First-principles data

crystal & case & functional & remark & solute segregation energy, referenced to a substitutional site in bulk Mo (negative values favour segregation) [eV] \\
\hline
Nb at the bcc-Mo Σ17 (530)[001] symmetric tilt grain boundary & solute swapped for a Mo atom 1.9 Å from the plane of the boundary, one per 0.87 nm² of boundary area & r²SCAN & this method missed its lab check & 0.00 \\